First-principles data

ordered Ga0.5Al0.5VO4 (C2, no. 5) was studied in DFT (r2SCAN), where its density equals 2.36 g/cm³ and its cohesive energy equals 5.76 eV/atom. Within hybrid DFT (HSE06), Si4BiAs5 (P-3m1) is found to have a calculated band gap of 0.3 eV.